{"formula": "fcc Ar", "sg": "Fm-3m", "xc": "r2SCAN+D3(BJ)", "average volume per atom [Å3/atom]": 37.1}
{"formula": "NbZr2SiC4", "sg": "P3m1", "xc": "N12", "average volume per atom [Å3/atom]": 13.8}
{"formula": "ordered Ba0.5Ca0.5Pb2", "sg": "Pnma", "case": "+3% biaxial strain in the (010) plane", "xc": "PET-OMat-S (machine-learned potential)", "average volume per atom [Å3/atom]": 36.0}
{"formula": "Au5BiO5", "sg": "C2/m", "xc": "DFT (PBEsol)", "average volume per atom [Å3/atom]": 15.5}
{"formula": "Ag3Cu4Rh", "sg": "P2/m", "xc": "SevenNet-0 (machine-learned potential)", "average volume per atom [Å3/atom]": 14.6}
{"formula": "AgO3Se", "sg": "P21/m", "xc": "SevenNet-0 (machine-learned potential)", "average volume per atom [Å3/atom]": 13.4}
{"formula": "As2Ga6InP5", "sg": "R3m", "xc": "MACE-MPA-0 (machine-learned potential)", "average volume per atom [Å3/atom]": 22.4}
{"formula": "Cl6In2Zr", "sg": "P-31m", "case": "at 3 GPa", "xc": "rev-vdW-DF2", "average volume per atom [Å3/atom]": 27.1}